Simulation summary

Compound & System & Theory & Remark & Result \\
\hline
Si vacancy with added 3 H near the interface of HfO2/SiO2 on Si0.75Ge0.25(001) strained to Si & 3.1 Å beneath interface 1 in Si0.75Ge0.25, upper (001) Si0.75Ge0.25–SiO2 interface & HSE06 hybrid DFT & one site in one model; not checked against measurements & binding energy against dissociation into 3 free H atoms (positive = bound), with charge +1 conserved 9.44 eV; binding energy against dissociation into 3 free H atoms (positive = bound), with charge 0 conserved 9.30 eV; Eb(3 H), free-atom reference, positive if bound, EF at EV(Si0.75Ge0.25) 9.34 eV \\
Ga vacancy-3H complex in the near-interface region of Al2O3 on GaN(0001) & Ga-face GaN(0001)/Al2O3, interface no. 1, 0.8 Å on the GaN side & HISS & one site in one model; the defect moves or rebonds away from this site; includes a wider rearrangement of the stack; an unsure charge correction; its depth differs with its charge; not checked against measurements & Eb(3 H), free-atom reference, positive if bound, EF at EV(GaN) 13.10 eV \\